Calculated properties

Ru diffusion in bulk Cu
functional: RPBE
remark: the same calculation in r2SCAN missed its lab check
energy of the substitutional Ru above the most stable state of Ru there: 0.00 eV
energy of the pair of substitutional Ru and a vacancy on Cu sites above the most stable state of Ru there: 0.98 eV